- As2Ge2Te5 (P-3m1, trigonal): PBE computed VBM–CBM gap 0.31 eV
- NaF (P63/mmc): GW (G0W0@PBEsol) computed VBM–CBM gap 9.92 eV [experimental value: NaF (NaCl structure, Fm-3m): band gap 11.6 eV]
- YLiOSe (P3m1): r2SCAN computed VBM–CBM gap 1.81 eV
- 4H-carborundum, under biaxial strain of +1.5% in the (0001) plane: GW (G0W0@PBE) computed VBM–CBM gap 3.06 eV [experimental value: unstrained SiC (4H, P63mc): band gap 3.2 eV (298 K)]